DFT results

| Compound | Case | Theory | Remark | Distance between the attacked Si and the leaving O [Å] | Internuclear distance r between the attacked silicon and the nitrogen of the attacking molecule [Å] | N–H distance (N from the molecule, H the transferred atom) [Å] | Distance between the leaving O and the transferred H [Å] |
|---|---|---|---|---|---|---|---|
| a-SiOₓ (x = 1.5, Si₄₄O₆₆ model) | reaction Si-O + NH3 → Si-NH2 + H-O of one molecule with one Si-O bond, product of attack on a representative 1.61 Å Si–O bond, attacked Si initially coordinated by 4 O, leaving O by 2 Si at 165° to that bond | r²SCAN+rVV10 | the glass is a bond-switching model; other bonds change too | 3.20 | 1.75 | 2.37 | 0.97 |